When CoCl2* + Si* → CoCl* + SiCl* on Si-terminated CoSi2(111) with a Si precoverage of 16.1 per nm² (surface cell area 1.12 nm²) is calculated with harmonic transition-state theory on RPBE//rev-vdW-DF2 (remark: it may split as it lands; the barrier may be too low, as DFT didn't follow the whole path; DFT didn't follow the whole path), the log10(kf/s⁻¹) at 200 °C, per site at unit coverages is 10.7, the log10(kf/s⁻¹) at 300 °C, per site at unit coverages is 11.1 and the log10(kf/s⁻¹) at 400 °C, per site at unit coverages is 11.4.

We ran harmonic transition-state theory on RPBE//rev-vdW-DF2 on the reaction Pt(CH3)2(Cp)* → Pt(CH3)2* + (Cp)* on Pt(111) (remark: an adsorbate's ring lies on the surface, and has nearly left its metal) and found that its log10 kf(200 °C) in s⁻¹ is 10.3, its log10 kf(300 °C) in s⁻¹ is 10.9 and its log10 kf(400 °C) in s⁻¹ is 11.3.

When the reaction Ir(cyclo[CCH2CH2CHCHCH2CH2CH])(MeCp)* → Ir(MeCp)* + cyclo[CCH2CH2CHCHCH2CH2CH]* on Ir(111) is calculated with harmonic transition-state theory on r²SCAN+rVV10//rev-vdW-DF2 (remark: the same calculation in rev-vdW-DF2 missed its lab check on barriers; an adsorbate's ring lies on the surface, and has nearly left its metal; only an estimate, as no saddle converged), the log10 kf(200 °C) in s⁻¹ is -5.1, the log10 kf(300 °C) in s⁻¹ is -1.7 and the log10 kf(400 °C) in s⁻¹ is 0.6.

We ran harmonic transition-state theory on RPBE//rev-vdW-DF2 on the reaction Cu(iPr-amd)* → Cu* + iPr-amd* on Al/Cu-terminated θ-CuAl2(101) (iPr-amd: N,N'-diisopropylacetamidinate) (remark: the saddle has no imaginary mode on a rigid slab) and found that its log10 kf(200 °C) in s⁻¹ is 8.4, its log10 kf(300 °C) in s⁻¹ is 9.1, its log10 kf(400 °C) in s⁻¹ is 9.7, its log10 of the backward rate constant in site⁻¹ s⁻¹ at 300 °C and unit coverages is 7.2 and its log10 of the reaction probability per incident gas molecule at 300 °C is 0.0.

When the reaction Si2Cl6* → 2 SiCl3* on Si-terminated NiSi2(111) precovered with 7.8 Cl per nm² (1.15 nm² cell) is calculated with harmonic transition-state theory on rev-vdW-DF2 (remark: this method missed its lab check on clean surfaces' barriers; only an estimate, as no saddle converged; may be too fast, as any rise to the separated fragments isn't counted), the log10 kf(200 °C) in s⁻¹ is -17.4, the log10 kf(300 °C) in s⁻¹ is -11.9, the log10 kf(400 °C) in s⁻¹ is -8.0 and the log10 of the reactive sticking probability at 300 °C, assuming no blocking by the layer is -26.4.

We ran harmonic transition-state theory on optB88-vdW//rev-vdW-DF2 on the reaction N2H4* → NH2NH* + H* on Mo(321) precovered with 3.0 (CH3)3CN per nm² (1.67 nm² cell) (remark: the same calculation in rev-vdW-DF2 missed its lab check on clean surfaces' barriers; the layer has a lower arrangement that the search missed; the search may have missed a lower arrangement of the layer) and found that its log10 kf(200 °C) in s⁻¹ is 8.9, its log10 kf(300 °C) in s⁻¹ is 9.7 and its log10 kf(400 °C) in s⁻¹ is 10.3.

We ran harmonic transition-state theory on RPBE//rev-vdW-DF2 on the reaction CH3CHCH3* → CH3CHCH2* + H* on Si/Ti-terminated C54-TiSi2(131) (axes a < b < c) and found that its log10 kf(200 °C) in s⁻¹ is 7.3, its log10 kf(300 °C) in s⁻¹ is 8.4, its log10 kf(400 °C) in s⁻¹ is 9.2 and its log10 of the backward rate constant in site⁻¹ s⁻¹ at 300 °C and unit coverages is 9.9.

When the decomposition of WO2Cl2* to WO2Cl* + Cl* over silicon-terminated tetragonal WSi2(112) with preadsorbed hydrogen (7.2 atoms/nm²) (surface cell area 1.24 nm²) is calculated with harmonic transition-state theory on RPBE//rev-vdW-DF2 (remark: the layer rearranges into a higher form than its reference, and a lower one may exist; the saddle has no imaginary mode on a rigid slab; may be too fast, as any rise to the separated fragments isn't counted), the log10 kf(200 °C) in s⁻¹ is 7.6, the log10 kf(300 °C) in s⁻¹ is 8.6 and the log10 kf(400 °C) in s⁻¹ is 9.2.

We ran harmonic transition-state theory on RPBE//rev-vdW-DF2 on the elementary step N2O* ⟶ NO* + N* on a Ru(0001) surface precovered with 2,4-dimethylpentadienyl (C7H11) at 1.3 nm⁻² (1.59 nm² cell, dmpd: 2,4-dimethylpentadienyl) and found that its log10 kf(200 °C) in s⁻¹ is 11.6, its log10 kf(300 °C) in s⁻¹ is 11.8, its log10 kf(400 °C) in s⁻¹ is 12.0, its log10 of the backward rate constant in site⁻¹ s⁻¹ at 300 °C and unit coverages is -7.3 and its log10 of the reactive sticking probability at 300 °C, assuming no blocking by the layer is -1.3.

We ran harmonic transition-state theory on r²SCAN+rVV10//rev-vdW-DF2 on the reaction Al(C2H5)(Cp)* → Al(C2H5)* + (Cp)* on Al/Rh-terminated RhAl(110) (remark: the same calculation in rev-vdW-DF2 missed its lab check on barriers; an adsorbate's ring lies on the surface, and has nearly left its metal) and found that its log10 kf(200 °C) in s⁻¹ is 9.7, its log10 kf(300 °C) in s⁻¹ is 10.4 and its log10 kf(400 °C) in s⁻¹ is 10.9.

When the surface reaction Rh(cyclo[CCHCHCHCH])(CH2CHCHCH2)_ads → Rh(CH2CHCHCH2)_ads + cyclo[CCHCHCHCH]_ads on Rh(211) is calculated with harmonic transition-state theory on optB88-vdW//rev-vdW-DF2 (remark: the same calculation in rev-vdW-DF2 missed its lab check on barriers; an adsorbate's ring lies on the surface, and has nearly left its metal; no saddle, and the path may rise further), the log10 kf(200 °C) in s⁻¹ is 7.2, the log10 kf(300 °C) in s⁻¹ is 8.2 and the log10 kf(400 °C) in s⁻¹ is 8.9.

When the reaction Ru(Me-amd)2(CO)2* → Ru(Me-amd)(CO)2* + Me-amd* on Al-terminated RuAl(100) precovered with 1.9 CH3CH(CH2)CH3 per nm² (1.61 nm² cell, Me-amd: N,N'-dimethylacetamidinate) is calculated with harmonic transition-state theory on optB88-vdW//rev-vdW-DF2 (remark: the same calculation in rev-vdW-DF2 missed its lab check on clean surfaces' barriers; the barrier may be far too high, as the path may not begin at the reactant's lowest pose; DFT didn't follow the whole path; may be too fast, as any rise to the separated fragments isn't counted), the log10 kf(200 °C) in s⁻¹ is 2.2, the log10 kf(300 °C) in s⁻¹ is 4.0, the log10 kf(400 °C) in s⁻¹ is 5.2 and the log10 of the reactive sticking probability at 300 °C, assuming no blocking by the layer is 0.0.

We ran harmonic transition-state theory on RPBE//rev-vdW-DF2 on the decomposition of SiH3CH3* to SiH2CH3* + H* over silicon-terminated tetragonal MoSi2(112) with preadsorbed bromine (6.5 atoms/nm²) (surface cell area 1.24 nm²) (remark: the surface itself rearranges; the layer has a lower arrangement that the search missed; the layer rearranges into a higher form than its reference, and a lower one may exist; the reactant is unbound in this method, so this means little) and found that its log10 kf(200 °C) in s⁻¹ is -8.7, its log10 kf(300 °C) in s⁻¹ is -5.3 and its log10 kf(400 °C) in s⁻¹ is -2.8.

When the reaction of adsorbed Si2H6 with adsorbed F to form adsorbed SiH3SiH2 and HF on the Si-terminated (210) surface of HfSi (lattice constants b < c < a) is calculated with harmonic transition-state theory on r²SCAN+rVV10//rev-vdW-DF2 (remark: the same calculation in rev-vdW-DF2 missed its lab check on barriers; an adsorbate has partly split; only an estimate, as no saddle converged), the log10(kf/s⁻¹) at 200 °C, per site at unit coverages is -3.5, the log10(kf/s⁻¹) at 300 °C, per site at unit coverages is -0.6, the log10(kf/s⁻¹) at 400 °C, per site at unit coverages is 1.4 and the log10 of the backward rate constant in site⁻¹ s⁻¹ at 300 °C and unit coverages is 8.9.

We ran harmonic transition-state theory on optB88-vdW//rev-vdW-DF2 on TaBr5* dissociation to TaBr4* + Br* over Al-precovered, Al-terminated Al3Ta(110) (17.2 adatoms/nm²) (surface cell area 1.4 nm²) (remark: the same calculation in rev-vdW-DF2 missed its lab check on clean surfaces' barriers; the saddle has no imaginary mode on a rigid slab; may be too fast, as any rise to the separated fragments isn't counted) and found that its log10 kf(200 °C) in s⁻¹ is 8.4, its log10 kf(300 °C) in s⁻¹ is 9.1, its log10 kf(400 °C) in s⁻¹ is 9.5 and its log10 of the reaction probability per incident gas molecule at 300 °C is 0.0.

When CH2CHCH2_ads → CH2CHCH_ads + H_ads on aluminum-terminated NiAl(100) is calculated with harmonic transition-state theory on rev-vdW-DF2 (remark: this method missed its lab check on barriers), the log10 kf(200 °C) in s⁻¹ is 1.6, the log10 kf(300 °C) in s⁻¹ is 3.7, the log10 kf(400 °C) in s⁻¹ is 5.2 and the log10 of the backward rate constant in site⁻¹ s⁻¹ at 300 °C and unit coverages is 2.6.

When the reaction Si2H6* → SiH3SiH2* + H* on Si-terminated PtSi(011) (axes b < a < c) precovered with 3.8 CH2CHCH2 per nm² (surface cell area 1.58 nm²) is calculated with harmonic transition-state theory on optB88-vdW//rev-vdW-DF2 (remark: the same calculation in rev-vdW-DF2 missed its lab check on clean surfaces' barriers; the saddle has no imaginary mode on a rigid slab; the barrier may be too low, as DFT didn't follow the whole path), the log10 kf(200 °C) in s⁻¹ is 3.6, the log10 kf(300 °C) in s⁻¹ is 4.8, the log10 kf(400 °C) in s⁻¹ is 5.7, the log10 of the backward rate constant in site⁻¹ s⁻¹ at 300 °C and unit coverages is -0.8 and the log10 of the reactive sticking probability at 300 °C, assuming no blocking by the layer is -6.1.

We ran harmonic transition-state theory on optB88-vdW//rev-vdW-DF2 on the elementary step cyclo[CH(SiCl3)CHCHCHCH]* → cyclo[CH(SiCl2)CHCHCHCH]* + Cl* on ZrSi2(021) with Si termination (lattice setting c < a < b) (remark: the same calculation in rev-vdW-DF2 missed its lab check on barriers; DFT didn't follow the whole path) and found that its log10 kf(200 °C) in s⁻¹ is -0.9, its log10 kf(300 °C) in s⁻¹ is 1.4, its log10 kf(400 °C) in s⁻¹ is 3.0, its log10 of the backward rate constant in site⁻¹ s⁻¹ at 300 °C and unit coverages is -5.2 and its log10 of the reaction probability per incident gas molecule at 300 °C is -4.8.

When the reaction Ni(dmap)2* → Ni(CH3N(CH3)CH2C(CH3)O)(dmap)* + H* on Ni/Si-terminated NiSi(111) precovered with 1.3 dmap per nm² (1.54 nm² cell, dmap: 1-dimethylamino-2-propoxide) is calculated with harmonic transition-state theory on rev-vdW-DF2 (remark: this method missed its lab check on clean surfaces' barriers; the barrier may be far too high, as the path may not begin at the reactant's lowest pose; may be too fast, as any rise to the separated fragments isn't counted), the log10 kf(200 °C) in s⁻¹ is -5.7, the log10 kf(300 °C) in s⁻¹ is -2.0, the log10 kf(400 °C) in s⁻¹ is 0.6 and the log10 of the reactive sticking probability at 300 °C, assuming no blocking by the layer is 0.0.

We ran harmonic transition-state theory on r²SCAN+rVV10//rev-vdW-DF2 on the reaction MoF5* → MoF4* + F* on Si-terminated Mo3Si(110) precovered with 17.7 Si per nm² (1.35 nm² cell) (remark: the same calculation in rev-vdW-DF2 missed its lab check on clean surfaces' barriers; the surface itself rearranges; the barrier may be too high, as the path starts above the reactants' lowest state; the search may have missed a lower arrangement of the layer; the barrier may be too low, as DFT didn't follow the whole path) and found that its log10 kf(200 °C) in s⁻¹ is 7.7, its log10 kf(300 °C) in s⁻¹ is 8.6, its log10 kf(400 °C) in s⁻¹ is 9.2 and its log10 of the backward rate constant in site⁻¹ s⁻¹ at 300 °C and unit coverages is 4.0.

When the reaction Al(CH3)2Cl* → Al(CH3)2* + Cl* on Al/Co-terminated CoAl(110) precovered with 6.6 Cl per nm² (0.91 nm² cell) is calculated with harmonic transition-state theory on rev-vdW-DF2 (remark: this method missed its lab check on clean surfaces' barriers; an adsorbed state may be short-lived; the program warned about an electronic state; the layer rearranges into a higher form than its reference, and a lower one may exist; no saddle, and the path may rise further; may be too fast, as any rise to the separated fragments isn't counted), the log10 kf(200 °C) in s⁻¹ is 7.9, the log10 kf(300 °C) in s⁻¹ is 8.7 and the log10 kf(400 °C) in s⁻¹ is 9.3.

We ran harmonic transition-state theory on rev-vdW-DF2 on Ti(CH3)(a) → Ti(a) + CH3(a) on the Ti5Si3(0001) surface terminated by both Si and Ti (remark: this method missed its lab check on barriers; the program warned about an electronic state) and found that its log10 kf(200 °C) in s⁻¹ is 5.8, its log10 kf(300 °C) in s⁻¹ is 7.0, its log10 kf(400 °C) in s⁻¹ is 7.8 and its log10 of the backward rate constant in site⁻¹ s⁻¹ at 300 °C and unit coverages is 3.1.

We ran harmonic transition-state theory on RPBE//rev-vdW-DF2 on the elementary step SiH3N(CH3)2* → SiH2N(CH3)2* + H* on CoSi(100) (Co/Si termination, Si precoverage 13.7 nm⁻²) (surface cell area 1.17 nm²) (remark: may be too fast, as any rise to the separated fragments isn't counted) and found that its log10 kf(200 °C) in s⁻¹ is 4.4, its log10 kf(300 °C) in s⁻¹ is 5.8, its log10 kf(400 °C) in s⁻¹ is 6.8 and its log10 of the reaction probability per incident gas molecule at 300 °C is -12.5.

When the reaction SiHCl3* → SiHCl2* + Cl* on Si-terminated TaSi2(10-12) precovered with 7.9 CH3O per nm² (surface cell area 1.53 nm²) is calculated with harmonic transition-state theory on optB88-vdW//rev-vdW-DF2 (remark: the same calculation in rev-vdW-DF2 missed its lab check on clean surfaces' barriers; the surface itself rearranges; the layer rearranges into a lower form than its reference; an adsorbed state may be short-lived; the layer has a lower arrangement that the search missed; counts from the reactant's rearranged layer; the top may be too high, as its layer is in a higher form than the reactant's; the search may have missed a lower arrangement of the layer; may include a further rebuilding of the surface; the barrier may be too low, as DFT didn't follow the whole path), the log10 kf(200 °C) in s⁻¹ is 4.6, the log10 kf(300 °C) in s⁻¹ is 6.2 and the log10 kf(400 °C) in s⁻¹ is 7.2.